When HfZr4Hg (P4/mmm) (on the lattice of HfZr4Zn) is calculated with rMS-RPBEl, the density of states within about 0.2 eV of the Fermi level is 1.240 states/eV per atom. We ran r2SCAN+SOC on orthorhombic Cu2TaW3 (Cmmm) (+3% uniaxial strain along [010]) and found that its density of states within about 0.2 eV of the Fermi level is 0.687 states/eV per atom. When orthorhombic AlNV3 (Cmcm) (on the lattice of V3GaN) is calculated with PBEsol, the density of states within about 0.2 eV of the Fermi level is 0.830 states/eV per atom. When trigonal HfS2Se2Ti (P-3m1) (-0.5% biaxial strain in the (0001) plane) is calculated with LDA, the density of states within about 0.2 eV of the Fermi level is 0.239 states/eV per atom. We ran PBEsol on Cr2MoCo5 (Cmmm) and found that its density of states within about 0.2 eV of the Fermi level is 1.212 states/eV per atom, its shear modulus (Hill average) is 137.0 GPa, its Young's modulus (Hill average) is 354.4 GPa, its Poisson's ratio (Hill average) is 0.293, its longitudinal speed of sound in a polycrystal is 7.037 km/s and its transverse speed of sound in a polycrystal is 3.809 km/s. When orthorhombic Ba2CuPd3Zn4 (C222) (+2% uniaxial strain along [100], other dimensions held) is calculated with r2SCAN, the density of states within about 0.2 eV of the Fermi level is 0.414 states/eV per atom, the energy relative to the unstrained cell is 1.808 meV/atom and the uniaxial stress, positive in tension is 1.399 GPa. When B2 AgMg (Pm-3m) is calculated with AM05, the density of states within about 0.2 eV of the Fermi level is 0.285 states/eV per atom and the mean Fermi velocity is 12.84 10⁵ m/s. When tetragonal Co4CuIn5 (P4/mmm) is calculated with MS-PBEl, the density of states within about 0.2 eV of the Fermi level is 0.484 states/eV per atom, the spin polarisation near the Fermi level is -25.16 % and the largest spin moment on one atom is 1.007 μB. We ran MGGAC on hexagonal Ni5Pr (P6/mmm) (+2.4% biaxial strain in the (0001) plane, other dimensions held) (remark: doubtful: the cells may differ in a second way, such as a distortion that only some of them made, so their differences needn't come from the stated change) and found that its density of states within about 0.2 eV of the Fermi level is 0.725 states/eV per atom. When hexagonal Au2Ba (P6/mmm) is calculated with r2SCAN+SOC, the density of states within about 0.2 eV of the Fermi level is 0.338 states/eV per atom. When tetragonal Al3Co2Ta (P4/mmm) is calculated with r2SCAN, the density of states within about 0.2 eV of the Fermi level is 0.453 states/eV per atom. When tetragonal B2Mo3 (P4/mbm) is calculated with r2SCAN+rVV10, the density of states within about 0.2 eV of the Fermi level is 0.462 states/eV per atom. When tetragonal MoN2Ti (P4/mmm) is calculated with MGGAC, the density of states within about 0.2 eV of the Fermi level is 0.551 states/eV per atom and the mean Fermi velocity is 5.274 10⁵ m/s. We ran PBEsol on LuZrN2 (P4/mmm) and found that its density of states within about 0.2 eV of the Fermi level is 0.217 states/eV per atom, its mean Fermi velocity is 9.160 10⁵ m/s, its shear modulus (Hill average) is 170.3 GPa, its Young's modulus (Hill average) is 409.6 GPa, its elastic constant C11 is 445.8 GPa and its elastic constant C12 is 149.6 GPa. When orthorhombic Co3Ni2PtW2 (Pmm2) is calculated with AM05, the density of states within about 0.2 eV of the Fermi level is 0.782 states/eV per atom. When hcp Lu (+0.75% uniaxial strain along [11-20]) is calculated with WC, the density of states within about 0.2 eV of the Fermi level is 1.725 states/eV per atom and the mean Fermi velocity is 2.919 10⁵ m/s.